{"compound": "Y-for-Ni substitution in amorphous Ni50Zr50", "system": "mean over sites", "method": "PBEsol on r2SCAN geometries", "remark": "not checked against measurements; a learned potential made the glass; only 1 site gave a value; sites were chosen for an easy hop of the host's atom", "solute–vacancy binding energy for an adjacent Ni vacancy (positive = attraction) [eV]": 0.11, "jump barrier into an adjacent nickel vacancy [eV]": 0.16}